Computed values

compound, symmetry, theory, remark, energy of formation [eV/atom], lab value
SnPb3, Fm-3m, PBE, -, 0.04, -
InGaAlN3 (indium gallium aluminum nitride), "Cm, no. 8", LDA, doubtful: it includes the strain energy of another functional's geometry, -0.80, -
W2GeSiO8, Cmmm, PBEsol, -, -2.14, -
LuPb2SbO6, "P4/mmm, no. 123", AM05, doubtful: it includes the strain energy of another functional's geometry, -1.75, -
SnGe2SiO8, "C2, no. 5", PBE+D3(BJ), doubtful: it includes the strain energy of another functional's geometry, -1.84, -
Ti3W3SiGe2, "P-62m, no. 189", PBE, -, -0.38, -
intermetallic Co7Cu, "C2/m, no. 12", AM05, doubtful: it includes the strain energy of another functional's geometry, 0.07, -
CdFeBO4, "Pnma, no. 62", PBE+U, -, -2.03, -
CoVF5 (cobalt vanadium fluoride), "C2/c, no. 15", PBE+U, -, -2.82, -
Na3W4O12, Im-3m, LDA, doubtful: it includes the strain energy of another functional's geometry, -2.58, -
VTaC2 (vanadium tantalum carbide), "P2/m, no. 10", LDA, -, -0.62, -
germanium nitride, "I-43d, no. 220", PBE, -, 0.03, Ge3N4 (phase not stated): formation enthalpy = -63 kJ/mol